DFT results

Ca3AlSb3 [Pnma]; r2SCAN+rVV10; vibrational free energy (50 K): 27 meV/atom; vibrational free energy (100 K): 22 meV/atom; vibrational free energy (200 K): 0.0 meV/atom; vibrational free energy (298 K): -34 meV/atom; vibrational free energy (600 K): -179 meV/atom; vibrational free energy (1000 K): -432 meV/atom